Calculated properties

At the r2SCAN level, ScNiRh2 (P4/mmm) shows a plasma frequency ωp of 5.16 eV, a root-mean-square Fermi velocity of 3.83 ×10⁵ m/s, a figure of merit ρ0λ of 7.79 ×10⁻¹⁶ Ω m², a minimum unscreened plasma frequency of 5.12 eV, a largest principal plasma frequency of 5.18 eV and a ρλ product along the best axis of 7.61 ×10⁻¹⁶ Ω m².
According to r2SCAN, Ac1 N4 Sr2 Ta1 (#31) has a main component Vzz of the EFG tensor at Ta of 17.7 ×10²¹ V/m², an EFG asymmetry (Ta) of 0.46, a Ta quadrupolar coupling constant CQ (absolute value) of 1359 MHz and a highest Ta NQR frequency of 285 MHz.
According to r2SCAN, Ag1 Bi2 O6 Pt1 (#146) has a ρλ along the worst axis of 33.9 ×10⁻¹⁶ Ω m².
According to r2SCAN, Ir2 Mg3 Pd1 Y3 (#189) has a DOS at EF with SOC of 0.56 per eV per atom.
At the r2SCAN level, In2 Mg3 Sr2 (#12) shows a formation enthalpy of -0.32 eV/atom.
According to r2SCAN+rVV10, Cs2 S10 Sb2 Sn3 (#14) has an energy separation ΔE to the next valence band of 0.00 eV.
At the r2SCAN+rVV10 level, La1 Rb2 S4 Th1 (#10) shows an ε2^inter(0.5 eV) of 0.45, an ε2^inter(0.75 eV) of 0.96, an ε2^inter(1 eV) of 3.1, an ε2^inter(1.25 eV) of 1.8, an ε2^inter(1.5 eV) of 1.1 and an ε2^inter(2 eV) of 2.0.
According to r2SCAN, Al3 Ge2 La3 Ru1 (#189) has a number of electrons in occupied 3p states per Al atom of 2.0, a centroid of the occupied Al 3p PDOS (EF = 0) of -2.88 eV, a number of electrons in occupied 4s states per Ge atom of 1.3, a centroid of the occupied Ge 4s PDOS (EF = 0) of -8.31 eV, a number of electrons in occupied 4p states per Ge atom of 2.9 and a centroid of the occupied Ge 4p PDOS (EF = 0) of -2.16 eV.